TASK predicts that a near-interface O vacancy at SiO2 on fully relaxed Si0.25Ge0.75(001) (a-SiO2 side, 0.3 Å from interface 1, site with 2 Si nearest neighbors) (remark: one site in one model; shallow levels aren't counted) has a defect charge q stable over the whole Si0.25Ge0.75 bandgap of 0.00 e.